DFT results

According to HSE06, KRhSe2 (space group R-3m) has a magnetic moment per atom of 0.00 Bohr magnetons per atom.
At the r²SCAN+U level, Ca10NiCr9O40 (space group I-4m2) shows a magnetic moment per atom of 0.00 Bohr magnetons per atom.
According to r²SCAN+rVV10, orthorhombic (SF6)(F2) (space group Cmcm, #63) has a magnetic moment per atom of 0.00 Bohr magnetons per atom.
At the r²SCAN level, MgBe2(PO4)2 (space group P21/c) shows a magnetic moment per atom of 0.00 Bohr magnetons per atom.
According to r²SCAN, AcInGe (space group Cmcm) has a magnetic moment per atom of 0.00 Bohr magnetons per atom.
According to r²SCAN, Sr6Ge2V3O16 (space group I4/mmm) (remark: the magnetic order is undecided) has a magnetic moment per atom of 0.11 Bohr magnetons per atom.
According to PBEsol, monoclinic Ti2GaAl4Ge (space group C2/m, #12) has a magnetic moment per atom of 0.00 Bohr magnetons per atom.
At the PBEsol level, R8 Sn (space group R-3, #148) shows a magnetic moment per atom of 0.00 Bohr magnetons per atom.
According to r²SCAN, monoclinic InZr2N3 (space group P21/m, #11) has a magnetic moment per atom of 0.00 Bohr magnetons per atom.
At the r²SCAN+U level, tetragonal BaCu2O4 (space group P4/mbm, #127) shows a magnetic moment per atom of 0.00 Bohr magnetons per atom.
At the r²SCAN level, CaY2Cu2 (space group P4/mbm) shows a magnetic moment per atom of 0.00 Bohr magnetons per atom.
According to r²SCAN+rVV10, rhombohedral CdSnF6 (space group R-3, #148) has a magnetic moment per atom of 0.00 Bohr magnetons per atom.